At the HSE level, CdSiP2 [I-42d] shows a theoretical E$_{gap}$ of 2.02 eV. Experimentally, CdSiP2 (I-42d) has a band gap of 2.2 eV.
According to GGA-PBEsol, Sc2Al [P63/mmc] has a ΔE$_f$ of -0.35 eV per atom.